Computed values

crystal & space group & case & method & result \\
\hline
Hf2CSi & R-3m & at 4 GPa & GGA-PBE & V/N 15.3 Å³ per atom \\
orthorhombic SrCu2O3 & Cmmm, no. 65 & -3.6% (010) biaxial strain & GGA-PBEsol & V/N 12.5 Å³ per atom \\
rhombohedral ordered Sc0.5In0.5N & R-3m, no. 166 & - & DFT-LDA & conduction-band effective mass 0.72 m0 \\
trigonal TaMoN2 & P-3m1, no. 164 & -1.6% (10-10) biaxial strain & PET-OMAD-S (machine-learned potential) & V/N 10.0 Å³ per atom \\